Simulation summary

## cesium gold neptunium telluride Cs₂Au₂NpTe₄ (#12)
r2SCAN+rVV10 results
net spin moment: 0.37 Bohr magnetons per atom

## hafnium rhodium germanide HfRh₅Ge (#123)
r²SCAN results
volume: 15.2 Å^3/atom